Simulation summary

SnHfO4 in Cmmm / PET-OMat-S (machine-learned potential) / cell volume per atom 12.7 Å³/atom